Calculations on a Zn atom (with a share of the trapped electrons; neighbours O at 1.99, 1.99 and 2.17 Å; nearest metal Ga at 2.43 Å; 4.09 Å from the defect) at interstitial H (charge -1; as a hydroxyl; nearest metals In at 2.5 Å, Ga at 2.6 Å, Ga at 2.7 Å, In at 2.8 Å and Ga at 2.9 Å) in amorphous InGaZnO₄ with r2SCAN ΔSCF (remark: not checked against measurements; a learned potential made the glass; metals trap two of the electrons, and in HSE06 such forms are almost never as stable as charge +1; without the cell's charged background, about 0.2 eV higher per unit of positive charge) yield an EB(Zn 2p) − ⟨EB(Zn 2p, defect-free film)⟩ of 0.11 eV. With PBE0-D3(BJ), we obtain for the gas-phase reaction SiEtCl3 → SiCl3 + Et a bond dissociation enthalpy at 298 K of 362.2 kJ mol⁻¹ and a ΔS_rxn at 298 K and 1 bar of 189 J/(mol K). Calculations on the gas-phase dissociative electron attachment e⁻ + WF2Cl2 → WFCl2 + F⁻ with B2GP-PLYP-D3(BJ)//ωB97X-D3(BJ) (remark: not checked against measurements) yield a thermochemical reaction threshold ΔE(0 K) of 1.68 eV. With r2SCAN meta-GGA, we obtain for an In atom (bonded to 6 O; 2.67 Å from the defect) at interstitial H (charge -1; as a hydroxyl; nearest metals Zn at 2.5 Å, Ga at 2.5 Å, In at 2.7 Å, In at 2.8 Å and Ga at 3.0 Å) in a-InGaZnO (In:Ga:Zn = 3:2:1) (remark: such values missed their lab check, which had only other elements; a learned potential made the glass; metals trap two of the electrons, and in HSE06 such forms are almost never as stable as charge +1) a ¹¹⁵In NMR quadrupolar coupling parameter C_Q of 132 MHz and an electric-field-gradient (EFG) asymmetry η of 0.73. Calculations on SiH₃(NiPr₂) adsorbed on an amorphous Al₂O₃ surface carrying 7.2 F per nm² (molecular adsorbate, areal density 0.90 nm⁻²) with ωB97M-V//r2SCAN+rVV10 (remark: not checked against measurements; one small patch, and a learned potential made the glass; the surface is metastable, as it has a lower form; a bond of the surface opens) yield an adsorption energy (negative if bound) of -1.39 eV. With r2SCAN-D4//ωB97X-D3(BJ), we obtain for the gas-phase reaction Hf(CH3)2Cp2 + SiF(OH)(OSiH3)2 → Hf(OSiF(OSiH3)2)(CH3)2Cp + CpH (second reactant: a molecular model of a silanol beside a fluoride; surface modeled: silica) (remark: not checked against measurements; part of the path wasn't followed, so the barrier may be higher) an enthalpy of activation at 298 K (singlet pathway, from separated reactants) of 40.5 kJ mol⁻¹. Calculations on the reaction O-H* + Hf(NMe2)4 → O-Hf(NMe2)3* + HNMe2 (Hf(NMe2)4 = tetrakis(dimethylamido)hafnium) at a full inhibitor layer of methanesulfonic acid (bound by MeSO3H + OH* → CH3SO3* + H2O; 3.4 per nm²), less one molecule per cell, on a-SiO₂ with a surface OH coverage of 4.1 per nm² (supercell area of 1.45 nm²) with HSE06-D3(BJ)//r2SCAN+rVV10 (remark: not checked against measurements; one patch of a glass that a learned potential made; the slab has a lower form) yield an adsorbed-product state energy with respect to the isolated reactants of -1.00 eV and an overall reaction energy, separated reactants to separated products of -0.65 eV. With DFT (PBEsol), we obtain for polar orthorhombic (Pca21) Hf₀.₅Zr₀.₅O₂ with Lu on 12.5% of the cation sites and Nb on 12.5% of the cation sites (zero stress, single Hf₁₂Zr₁₂Lu₄Nb₄O₆₄ SQS cell, homogeneous polarization switching with polar and spacer layers interchanged) (remark: the same calculation in r2SCAN+rVV10 missed its lab check; another path to the same state is lower; real films switch at far lower fields) an intrinsic coercive field for forward switching, from the steepest slope of the energy path of 12.7 MV/cm and an intrinsic coercive field from the maximum slope of the switching path, backward of 13.5 MV/cm.